ordered In0.25Al0.75P (P-43m), La substitutional on In (LaIn), atomically ordered alloy
functional: DD-RSH-CAM
distance from the La atom to its nearest neighbour, P (charge +1): 2.76 Å
displacement of the La atom from the lattice site (charge +1): 0.35 Å
distance from the La atom to its nearest neighbour, P (charge 0): 2.75 Å
displacement of the La atom from the lattice site (charge 0): 0.05 Å